DFT results

compound	symmetry	system	functional	remark	isotropic ¹¹⁵In hyperfine coupling a [MHz]	axial ¹¹⁵In hyperfine coupling b (A∥ = a + 2b) [MHz]
ZnGaInO4	No. 10	F-F pair (F_i–F_O), Ga and Zn ordered in rows, charge +1, spin 1/2, on the O site with 2 Ga and 2 Zn at a mean 1.99 Å, about C1 symmetry, nucleus: In with 6 O at 2.16 to 2.23 Å, 5.15 Å from the atom with the most spin	DD-PBE0 on HSE06 geometries	the isotropic part lacks core polarization	-8.68	-0.19
bixbyite In2O3	-	H-vacancy pair (H_i–V_In), charge -1, spin 1/2, on the In site with 6 O at a mean 2.19 Å, about C1 symmetry, nucleus: In with 6 O at 2.13 to 2.26 Å, 4.77 Å from the atom with the most spin	DD-PBE0 on HSE06 geometries	this charge is never the stable one; the isotropic part lacks core polarization	-26.0	1.53